First-principles data

Compound  Space group  System  Theory  Remark  Result
InAl3P4  P-43m  Sb on Al's site, an ordered alloy  r2SCAN with HSE06 band edges  -  highest stable charge 2 e
zinc-blende CdTe  F-43m  Sb on Cd's site  HSE06  a charge may not be stable; a further charge may be stable  highest stable charge 2 e
cubic zinc(II) sulfide  -  phosphorus dopant on a sulfur site (P_S)  HSE06  not checked against measurements  highest stable charge 1 e; lowest stable charge -1 e
B-Nb2O5  C2/c  Y on Nb's site  r2SCAN with HSE06 band edges  a further charge may be stable  highest stable charge 0.00 e; lowest stable charge -2 e
cubic Al8SbAs7  F-43m, #216  niobium dopant on an aluminum site (Nb_Al), an ordered alloy, on the 16e site with 4 As neighbours at a mean 2.48 Å  HSE06  -  highest stable charge 1 e; lowest stable charge 0.00 e
ceria (ceric oxide)  -  Bi-on-Ce substitution  DD-RSH-CAM  this method missed its lab check  highest stable charge 1 e; lowest stable charge -1 e
monoclinic Al7BN8  Cm, #8  calcium dopant on a boron site (Ca_B), an ordered alloy  r2SCAN with HSE06 band edges  a further charge may be stable; this method missed its lab check  highest stable charge 0.00 e; lowest stable charge -1 e
cubic MgZn7Se8  F-43m, #216  hafnium dopant on a magnesium site (Hf_Mg), an ordered alloy  HSE06  a further charge may be stable  highest stable charge 2 e; lowest stable charge 0.00 e
monoclinic YAl3N4  Cm, #8  interstitial lithium atom (Li_i), an ordered alloy  HSE06  a lower state may be missing; this method missed its lab check  highest stable charge 1 e; lowest stable charge 0.00 e
Ge4SeS3  P-1  Si on Ge's site, an ordered alloy, on the 2i site with 3 S neighbours at a mean 2.44 Å  DD-RSH-CAM  a charge may not be stable  highest stable charge 1 e; lowest stable charge 0.00 e
Mg3CdTe4  P-43m  Na on Mg's site, an ordered alloy  HSE06  a lower state may be missing; a further charge may be stable; not checked against measurements  highest stable charge 1 e; lowest stable charge -1 e
cubic GaAl3P4  P-43m, #215  interstitial chlorine atom (Cl_i), an ordered alloy  r2SCAN with HSE06 band edges  a lower state may be missing  highest stable charge 1 e; lowest stable charge -1 e
cristobalite-like germanium(IV) selenide  I-42d, #122  copper dopant on a germanium site (Cu_Ge)  r2SCAN+rVV10 with HSE06 band edges  a charge may not be stable; a further charge may be stable; this method missed its lab check  highest stable charge 2 e; lowest stable charge -3 e
AlSb  F-43m  Sr on Al's site  HSE06  a charge may not be stable; not checked against measurements  highest stable charge 1 e
luzonite Ga3AlAs4  -  silicon dopant on a gallium site (Si_Ga), an ordered alloy  DD-RSH-CAM  this method missed its lab check  highest stable charge 1 e; lowest stable charge 0.00 e
tetragonal MgZnSe2  P-4m2, #115  interstitial tantalum atom (Ta_i), an ordered alloy  r2SCAN+rVV10 with HSE06 band edges  a lower state may be missing; a charge may not be stable  highest stable charge 4 e
Ge4Se3S  P-1  Sn on Se's site, an ordered alloy, on the 2i site with 3 Ge neighbours at a mean 2.57 Å  r2SCAN+rVV10 with HSE06 band edges  a further charge may be stable; a charge may not be stable  highest stable charge 4 e
Pb2ZrTiO6  R3m  Ga on Ti's site  DD-RSH-CAM  a lower state may be missing; a further charge may be stable; this method missed its lab check  highest stable charge 3 e
zinc-blende GaP  F-43m  Bi on Ga's site  r2SCAN with HSE06 band edges  -  highest stable charge 2 e; lowest stable charge 0.00 e
stibnite Sb2S3  Pnma  In on Sb's site, on the 4c site with 5 S neighbours at a mean 2.70 Å  HSE06  a further charge may be stable  highest stable charge 0.00 e; lowest stable charge -2 e
tetragonal InAlP2  P-4m2, #115  beryllium dopant on an indium site (Be_In)  DD-RSH-CAM  this method missed its lab check  highest stable charge 0.00 e; lowest stable charge -1 e
hafnon (hafnium orthosilicate)  -  scandium dopant on a hafnium site (Sc_Hf)  DD-RSH-CAM  a lower state may be missing; a further charge may be stable; this method missed its lab check  highest stable charge 1 e; lowest stable charge -1 e
OH substituting for Te in freestanding single-layer GaTe  -  -  dielectric-dependent range-separated hybrid r2SCAN  -  highest stable charge 1 e; lowest stable charge -1 e
zinc-blende boron monophosphide  -  interstitial silver atom (Ag_i)  r2SCAN with HSE06 band edges  a lower state may be missing  highest stable charge 1 e; lowest stable charge 0.00 e